Simulation summary

Task: estimate the DD-PBE0 on HSE06 geometries result for the fluorine-magnesium pair (F_i–Mg_Zn) in InGaZnO4 in #10 (Ga and Zn ordered in rows, charge 0, spin 1/2, about C1 symmetry, nucleus: O with 1 Ga at 1.88 Å and 2 Zn at 1.97 to 2.02 Å, 2.27 Å from the atom with the most spin) (remark: a lower, rearranged state exists).
Answer: ¹⁷O isotropic hyperfine coupling constant -74.6 MHz, axial component of the ¹⁷O hyperfine tensor, (A∥ − A_iso)/2 -52.9 MHz, eQV_zz/h at the ¹⁷O nucleus -4.31 MHz and Voronoi atomic spin population ρ 0.316 electrons